Calculations on AgGaP2S6 [C2] (gap: HSE06) with r2SCAN+rVV10 with the gap of HSE06, with independent particles yield a thickness for an optical density of 3 at 193 nm of 61 nm, a film's refractive index n at 193 nm of 2.77 and a film's extinction coefficient k at 193 nm of 1.66.